Simulation summary

formula & system & functional & remark & core-level C 1s binding-energy shift (relative to C bonded to 3 H and C in gaseous Mo(NtBu)2(NMe2)2) [eV] \\
\hline
SiO$_{2}$(101) (α-cristobalite, single SiOH: 4.9 nm⁻²) & C atom (in C10H24MoN3; bonded to 3 H and C; one of 6 alike) of the adsorbed product of the step O-H* + Mo(NtBu)2(NMe2)2 → O-Mo(NtBu)2(NMe2)* + HNMe2, surface coverage 0.61 nm⁻² & HSE06 ΔSCF on r2SCAN+rVV10 geometries & not checked against measurements; the product may have lower forms & 0.07 \\